DFT results

According to r2SCAN+rVV10, ZrO2:S in the polar Pca21 orthorhombic phase, 1.56% anion-site substitution (stress: 0, cell: Zr32O63S, polarization switching: homogeneous, path: via tetragonal) has a transition-state cell volume normalized per cation site of 34.16 Å3 and a calculated electronic band gap (at the transition state) of 3.7 eV.
According to r2SCAN+rVV10, Mg-substituted polar orthorhombic HfO2 with Mg on 6.25% of cation sites and 3.12% of the O sites vacant to compensate it (coherent with the (111) plane of the polar phase at 0% biaxial strain, in its own most stable orientation, one SQS supercell (Hf30Mg2O62)) has a cell volume divided by the number of cation sites of 33.08 Å3 and an average biaxial film stress σ_f (compressive negative) of 0.1 GPa.
According to r2SCAN+rVV10, polar o-ZrO2 co-doped on the cation sublattice with La (6.25%) and Nb (6.25%) (coherent with the (001) plane of the polar phase at +2% biaxial strain, in its own most stable orientation, one SQS supercell (Zr28La2Nb2O64)) has a cell volume divided by the number of cation sites of 35.35 Å3 and an average biaxial film stress σ_f (compressive negative) of 5.5 GPa.
At the r2SCAN+rVV10 level, HfO2 in the tetragonal P42/nmc phase with 6.25% calcium and 12.5% niobium substitution on the cation sublattice (stress-free, Hf26Nb4Ca2O64 SQS supercell, one configuration) (remark: the tetragonal cell is distorted, and is tetragonal only on average) shows a cell volume divided by the number of cation sites of 33.74 Å3.
According to r2SCAN+rVV10, zinc- and hafnium-codoped wurtzite GaN, with 16.7% and 16.7% of cation sites occupied, respectively (Ga32Zn8Hf8N48 SQS (one configuration), (0001) film strained biaxially by +2%, homogeneous +P to -P or reverse switching through the layered hexagonal structure) has a transition-state cell volume normalized per cation site of 23.06 Å3, an axial ratio c/a at the transition state of 1.450 and a calculated electronic band gap (at the transition state) of 1.6 eV.
At the r2SCAN+rVV10 level, polar o-HfO2 co-doped on the cation sublattice with Y (12.5%) and Mo (6.25%) (zero stress, single Hf26Y4Mo2O64 SQS, homogeneous polarization switching via the tetragonal phase) shows a transition-state cell volume normalized per cation site of 34.10 Å3 and a calculated electronic band gap (at the transition state) of 2.2 eV.
At the r2SCAN+rVV10 level, polar o-HfO2 with 6.25% of the cations replaced by Sn ((001) film, in-plane biaxial strain 0%, a single quasi-random Hf30Sn2O64 configuration) shows a cell volume divided by the number of cation sites of 33.12 Å3, an average polar anion displacement relative to the fluorite structure of 0.281 Å and an average biaxial film stress σ_f (compressive negative) of 0.0 GPa.
At the r2SCAN+rVV10 level, cubic (B1) Al0.75Sc0.25N with 2.08% cation-site Si and 2.08% anion-site C substitution (stress-free, Al35Sc12SiCN47 SQS supercell, one configuration) shows a cell volume divided by the number of cation sites of 18.15 Å3.
According to r2SCAN+rVV10, wurtzite ZnS with Cd on 8.33% of the cation sites (stress-free, one quasi-random Zn44Cd4S48 cell) has a cell volume divided by the number of cation sites of 39.58 Å3, a c/a ratio of 1.641 and a mean internal coordinate u of 0.3742.
At the r2SCAN+rVV10 level, wurtzite GaN with Mg on 16.7% of the cation sites and Ta on 8.33% of the cation sites (stress-free, one quasi-random Ga36Mg8Ta4N48 cell, lowest unconstrained path found for polarization reversal in 48 formula units) shows a transition-state cell volume normalized per cation site of 24.02 Å3, an axial ratio c/a at the transition state of 1.619 and a calculated electronic band gap (at the transition state) of 2.0 eV.
At the r2SCAN+rVV10 level, cation–anion codoped Pca2₁ Hf0.5Zr0.5O2 (Sc on 3.12% of cation sites, H on 1.56% of anion sites) (stress-free, Zr16Hf15ScO63H SQS supercell, one configuration) shows a cell volume divided by the number of cation sites of 33.47 Å3 and an average polar anion displacement relative to the fluorite structure of 0.284 Å.
According to r2SCAN+rVV10, strontium and tantalum co-doped Hf0.5Zr0.5O2, antipolar orthorhombic phase (Pbca), at 3.12% and 6.25% of cation sites, respectively (stress-free, Zr15Hf14Ta2SrO64 SQS supercell, one configuration) has a cell volume divided by the number of cation sites of 33.41 Å3.
According to r2SCAN+rVV10, Ca-substituted polar orthorhombic ZrO2 with Ca on 6.25% of cation sites and 3.12% of the O sites vacant to compensate it (coherent with the (001) plane of the polar phase at +2% biaxial strain, in its own most stable orientation, one SQS supercell (Zr30Ca2O62)) has a cell volume divided by the number of cation sites of 34.79 Å3 and an average biaxial film stress σ_f (compressive negative) of 4.3 GPa.
At the r2SCAN+rVV10 level, polar orthorhombic (Pca21) ZrO2 with N on 3.12% of the anion sites and compensating vacancies on 1.56% of the O sites ((001) film at -2% biaxial strain, Zr32O61N2 cell, uniform polarization reversal through the tetragonal structure) shows a transition-state cell volume normalized per cation site of 33.08 Å3 and a calculated electronic band gap (at the transition state) of 3.8 eV.
At the r2SCAN+rVV10 level, polar orthorhombic ZrO2 (space group Pca2₁) ((101)-oriented film under -3% epitaxial (biaxial) strain, coherent switching by the shift-across (SA) path through Pbcm) shows a transition-state cell volume normalized per cation site of 32.18 Å3 and a calculated electronic band gap (at the transition state) of 4.5 eV.
At the r2SCAN+rVV10 level, Ga-substituted polar orthorhombic Hf0.25Zr0.75O2 with Ga on 6.25% of cation sites and 1.56% of the O sites vacant to compensate it (no applied stress, one quasirandom Zr23Hf7Ga2O63 supercell, single-domain homogeneous reversal, Pbcm-mediated, O crossing from one side of the cation planes to the other) shows a transition-state cell volume normalized per cation site of 32.71 Å3 and a calculated electronic band gap (at the transition state) of 3.9 eV.